Crystal  Space group  Case  Functional  Average transverse strain [%]
Zr2TiS4Se2  P3m1, No. 156  under uniaxial strain of +2% in the [11-20] direction  HSE06+D3  -0.304
Ti5RuFe4  P4/mmm  +1.6% uniaxial strain along [110]  r2SCAN  -0.444